- Zn4CdSe4S (Imm2, #44): r2SCAN+rVV10 flatness of the crystal's equilibrium form 1.03
- yttrium cyanamide (C2/m, #12), point defect F_i: r²SCAN (remark: may include the filling of a band) interstitial fluorine binding energy 2.17 eV
- MoTa5 (P4/mmm, #123): DFT-LDA cell volume per atom 16.8 Å^3/atom
- CaNbO4 (P-1): HSE calculated band gap 4.71 eV
- La4Sb3 (I-43d): r2SCAN+rVV10 density 6.75 g cm⁻³, formation energy ΔEcp relative to the most competing phases -2 meV per atom, atomization energy per atom 4.95 eV per atom, total density of states (TDOS) at EF 1.14 per eV per atom
- Ce2Sn5 (Cmmm): r2SCAN+rVV10 cell volume per atom 26.8 Å^3/atom
- (105)-oriented Th5AsS4 surface (Immm, #71): r²SCAN specific surface energy 0.86 J/m^2
- BaTiO3 (Amm2), wavelength: 589: HSE06 with independent particles, at 589 nm index of refraction at λ = 589 nm (HSE06, if hν is below the direct bandgap) 2.20, HSE06 birefringence at 589 nm (if below the direct band gap) 0.076